Computed values

1. F-terminated m-HfO₂(1̄11) (18.3 F nm⁻²), surface F atom (bonded to Hf, and to Al of the adsorbate; 0.1 Å above the adsorbate-free surface's top heavy atom) beside intact adsorbed AlCl3, adsorbate coverage of 0.76 per nm²: r2SCAN on r2SCAN+rVV10 geometries (remark: the surface is metastable, as it has a lower form; a bond of the surface opens) Bader charge of F (ground state) -0.82 e, Bader charge of F (with the core hole, counting its charge) -0.03 e